Simulation summary

When the amorphous GeO1.71N0.19/Si interface is calculated with dielectric-dependent PBE0 (remark: a learned potential made the glass; this method failed its lab check), the computed insulator band gap is 5.839 eV.
We ran dielectric-dependent PBE0 on amorphous Ge0.9Hf0.1O1.22N0.52 on 4H-SiC (remark: a learned potential made the glass) and found that its computed insulator band gap is 4.644 eV.
We ran dielectric-dependent PBE0 on the amorphous Hf0.7Al0.3O1.35N0.34/InP interface (remark: a learned potential made the glass; this method failed its lab check) and found that its computed insulator band gap is 4.899 eV.
We ran dielectric-dependent PBE0 on the amorphous NdO0.91N0.39/4H-SiC interface (remark: a learned potential made the glass; 4f levels left out) and found that its computed insulator band gap is 2.816 eV.
When amorphous Ho0.8Sn0.2O1.6 on 4H-SiC is calculated with dielectric-dependent PBE0 (remark: a learned potential made the glass; 4f levels left out), the computed insulator band gap is 4.774 eV.
We ran dielectric-dependent PBE0 on amorphous AlLuO3 on Si (remark: a learned potential made the glass; this method failed its lab check) and found that its computed insulator band gap is 6.397 eV.
When the amorphous Zr0.9Be0.1O1.9/GaN interface is calculated with dielectric-dependent PBE0 (remark: a learned potential made the glass), the computed insulator band gap is 5.605 eV.
When the amorphous Ti0.6Sc0.4O1.8/InAs interface is calculated with dielectric-dependent PBE0 (remark: a learned potential made the glass; this method failed its lab check), the computed insulator band gap is 4.948 eV.
We ran dielectric-dependent PBE0 on amorphous Sr0.9Si0.1O1.1 on 4H-SiC (remark: a learned potential made the glass) and found that its computed insulator band gap is 4.718 eV.
We ran dielectric-dependent PBE0 on the amorphous Al0.9Hf0.1O1.55/Si interface (remark: a learned potential made the glass; this method failed its lab check) and found that its computed insulator band gap is 7.106 eV.
We ran dielectric-dependent PBE0 on the amorphous ZrxSi1−xO2 (x = 0.8)/InP interface (remark: a learned potential made the glass; this method failed its lab check) and found that its computed insulator band gap is 6.100 eV.
When the amorphous Al0.5Ti0.5O1.5N0.17/3C-SiC interface is calculated with dielectric-dependent PBE0 (remark: a learned potential made the glass; this method failed its lab check), the computed insulator band gap is 4.872 eV.
When the amorphous Ca0.6Si0.4O1.4/Si interface is calculated with dielectric-dependent PBE0 (remark: a learned potential made the glass; this method failed its lab check), the computed insulator band gap is 6.775 eV.
We ran dielectric-dependent PBE0 on the amorphous ZrxHf1−xO2 (x = 0.8)/single-layer MoTe2 interface (remark: a learned potential made the glass; this method failed its lab check) and found that its computed insulator band gap is 5.524 eV.
When the amorphous ZrxSi1−xO2 (x = 0.6)/single-layer WS2 interface is calculated with dielectric-dependent PBE0 (remark: a learned potential made the glass; this method failed its lab check), the computed insulator band gap is 6.727 eV.
We ran dielectric-dependent PBE0 on the amorphous Ga0.5Y0.5O1.29N0.14/GaN interface (remark: a learned potential made the glass) and found that its computed insulator band gap is 4.754 eV.
When the amorphous Ba0.8Al0.2O1.1/4H-SiC interface is calculated with dielectric-dependent PBE0 (remark: a learned potential made the glass), the computed insulator band gap is 4.475 eV.
When the amorphous Tm0.9Ga0.1O1.5/GaN interface is calculated with dielectric-dependent PBE0 (remark: a learned potential made the glass; 4f levels left out), the computed insulator band gap is 5.662 eV.
When the amorphous Al0.9Ba0.1O1.45/GaSb interface is calculated with dielectric-dependent PBE0 (remark: a learned potential made the glass; this method failed its lab check), the computed insulator band gap is 7.181 eV.
We ran dielectric-dependent PBE0 on the amorphous Zr0.6Sc0.4O1.8/InAs interface (remark: a learned potential made the glass; this method failed its lab check) and found that its computed insulator band gap is 5.693 eV.
We ran dielectric-dependent PBE0 on the amorphous AlO1.09N0.27/GaN interface (remark: a learned potential made the glass) and found that its computed insulator band gap is 5.925 eV.
When the amorphous Ta0.7Hf0.3O2.35/GaN interface is calculated with dielectric-dependent PBE0 (remark: a learned potential made the glass), the computed insulator band gap is 5.745 eV.
When the amorphous B0.7Hf0.3O1.65/4H-SiC interface is calculated with dielectric-dependent PBE0 (remark: a learned potential made the glass), the computed insulator band gap is 8.391 eV.
We ran dielectric-dependent PBE0 on amorphous Zr0.8Sc0.2O1.9 on 4H-SiC (remark: a learned potential made the glass) and found that its computed insulator band gap is 5.724 eV.
We ran dielectric-dependent PBE0 on amorphous Ti0.9Al0.1O1.67N0.19 on GaN (remark: a learned potential made the glass) and found that its computed insulator band gap is 3.919 eV.
When the amorphous Ga0.7Al0.3O1.5/Ge interface is calculated with dielectric-dependent PBE0 (remark: a learned potential made the glass; this method failed its lab check), the computed insulator band gap is 5.377 eV.
We ran dielectric-dependent PBE0 on the amorphous Si0.7Ca0.3O1.7/4H-SiC interface (remark: a learned potential made the glass) and found that its computed insulator band gap is 8.223 eV.
When amorphous Nd2Ti2O7 on monolayer WSe2 is calculated with dielectric-dependent PBE0 (remark: a learned potential made the glass; this method failed its lab check; 4f levels left out), the computed insulator band gap is 5.199 eV.
When the amorphous Al0.8B0.2O1.5/single-layer MoS2 interface is calculated with dielectric-dependent PBE0 (remark: a learned potential made the glass; this method failed its lab check), the computed insulator band gap is 7.682 eV.
When the amorphous ScO1.09N0.27/GaN interface is calculated with dielectric-dependent PBE0 (remark: a learned potential made the glass), the computed insulator band gap is 4.262 eV.
When amorphous Si0.8Nb0.2O2.1 on GaN is calculated with dielectric-dependent PBE0 (remark: a learned potential made the glass), the computed insulator band gap is 7.522 eV.
When the amorphous Hf0.6Ga0.4O1.8/GaN interface is calculated with dielectric-dependent PBE0 (remark: a learned potential made the glass), the computed insulator band gap is 5.774 eV.